crystal, theory, remark, VBO (Bi2Se3 relative to Cu2WS4) [eV]
Cu2WS4 on Bi2Se3, r²SCAN+rVV10 with HSE06 band edges, this method failed a lab check: barrier for holes, 0.085